First-principles data

Calculations on VFe4AlSi2 (space group R-3m) with HISS yield a lowest optical phonon at the zone centre (negative if imaginary) of 240.6 cm⁻¹. With DFT-PBEsol, we obtain for AlN3ScY (space group P3m1, no. 156) (+2% axial strain in the [0001] direction) a lowest optical phonon at the zone centre (negative if imaginary) of 136.9 cm⁻¹, a mean lattice thermal conductivity at 300 K of 7.271 W/(m K), a lattice thermal conductivity across the c axis at 300 K of 7.639 W/(m K), a lattice thermal conductivity along the c axis at 300 K of 6.536 W/(m K) and a mean lattice thermal conductivity at 300 K with a single isotope of each element of 7.272 W/(m K). Calculations on NiO6Zn5 (space group C2/m, no. 12) (+3% [100]/[010] shear strain) with DFT-HSE06 yield a lowest optical phonon at the zone centre (negative if imaginary) of 134.2 cm⁻¹. With DFT-r2SCAN, we obtain for B2Ga2InSb5 (space group R3m, no. 160) a lowest optical phonon at the zone centre (negative if imaginary) of 31.42 cm⁻¹. Calculations on Al5PSb4 (space group R3m) with DFT-PBEsol yield a lowest optical phonon at the zone centre (negative if imaginary) of 37.68 cm⁻¹, a mean lattice thermal conductivity at 300 K of 19.11 W/(m K), a lattice thermal conductivity across the c axis at 300 K of 20.86 W/(m K) and a mean lattice thermal conductivity at 300 K with a single isotope of each element of 19.36 W/(m K). Calculations on TiSiC2 (space group P3m1) with DFT-PBEsol yield a lowest optical phonon at the zone centre (negative if imaginary) of 201.2 cm⁻¹. Calculations on In5Ga3As8 (space group R3m) with DFT-PBEsol yield a lowest optical phonon at the zone centre (negative if imaginary) of 23.45 cm⁻¹, a mean lattice thermal conductivity at 300 K of 12.04 W/(m K), a lattice thermal conductivity across the c axis at 300 K of 12.91 W/(m K), a lattice thermal conductivity along the c axis at 300 K of 10.30 W/(m K) and a mean lattice thermal conductivity at 300 K with a single isotope of each element of 12.10 W/(m K). Calculations on AlIn3NP3 (space group Cm) (+3.6% shear strain between [100] and [010]) with GFN1-xTB (tight binding) yield a lowest optical phonon at the zone centre (negative if imaginary) of 44.44 cm⁻¹. With PET-MAD-S 1.6 (machine-learned potential), we obtain for Al4CuPtY2 (space group Amm2, no. 38) a lowest optical phonon at the zone centre (negative if imaginary) of 99.08 cm⁻¹. Calculations on In3PtSn8 (space group Pm-3m) with DFT-PBEsol yield a lowest optical phonon at the zone centre (negative if imaginary) of 43.35 cm⁻¹. Calculations on L12 Rh3Ti with DFT-r2SCAN yield a lowest optical phonon at the zone centre (negative if imaginary) of 166.3 cm⁻¹, an electron-phonon coupling constant λ of 0.419 and an electrons' mean free path at 300 K of 7.107 nm. Calculations on C2NiY (space group Amm2, no. 38) with DFT-r2SCAN yield a lowest optical phonon at the zone centre (negative if imaginary) of 196.7 cm⁻¹. Calculations on magnesium germanium nitride (MgGeN2) (space group I-42d, no. 122) with DFT-r2SCAN yield a lowest optical phonon at the zone centre (negative if imaginary) of 258.7 cm⁻¹. With DFT-PBEsol, we obtain for CN5Zr6 (space group P4/mmm, no. 123) a lowest optical phonon at the zone centre (negative if imaginary) of 101.7 cm⁻¹, a resistivity from phonons at 300 K (in the basal plane) of 12.05 μΩ cm, a resistivity from phonons at 300 K (along c) of 20.24 μΩ cm, an electron-phonon coupling constant λ of 0.540 and an electrons' mean free path at 300 K of 7.327 nm. Calculations on KRhSe2 (space group P-3m1) with DFT-HSE06 yield a lowest optical phonon at the zone centre (negative if imaginary) of 96.49 cm⁻¹. Calculations on HfMoRhTa (space group P4mm, no. 99) with DFT-HSE06 yield a lowest optical phonon at the zone centre (negative if imaginary) of 62.49 cm⁻¹. Calculations on InRh3 (space group Pm-3m, no. 221) (with the lattice vectors of Pt3In) with DFT-PBEsol yield a lowest optical phonon at the zone centre (negative if imaginary) of 96.92 cm⁻¹, an electron-phonon coupling constant λ of 0.732 and an electrons' mean free path at 300 K of 2.612 nm. Calculations on NbPt2S6Se2Ta (space group Cm, no. 8) (-4.5% (001) biaxial strain, out-of-plane dimension fixed) with r2SCAN+D3(BJ) yield a lowest optical phonon at the zone centre (negative if imaginary) of 73.73 cm⁻¹. Calculations on AlCa3O (space group Pm-3m, no. 221) (+1% axial strain in the [110] direction) with DFT-PBEsol yield a lowest optical phonon at the zone centre (negative if imaginary) of 146.2 cm⁻¹. With PET-OMat-S (machine-learned potential), we obtain for Y2IrSi (space group Amm2) (+2% uniaxial strain along [001]) a lowest optical phonon at the zone centre (negative if imaginary) of 96.65 cm⁻¹. With DFT-PBEsol, we obtain for CdSbP (space group C2) (+0.5% uniaxial strain along [100]) a lowest optical phonon at the zone centre (negative if imaginary) of 45.42 cm⁻¹. With DFT-PBEsol, we obtain for HgMn3Se2Te2 (space group P3m1, no. 156) (remark: not the ground state) a lowest optical phonon at the zone centre (negative if imaginary) of 20.56 cm⁻¹. Calculations on stannite-type Cu2HgSiTe4 with DFT-r2SCAN yield a lowest optical phonon at the zone centre (negative if imaginary) of 36.22 cm⁻¹. With DFT-PBEsol, we obtain for Al3As5Ga2 (space group Cm, no. 8) (-1.6% axial strain in the [100] direction) a lowest optical phonon at the zone centre (negative if imaginary) of 68.52 cm⁻¹.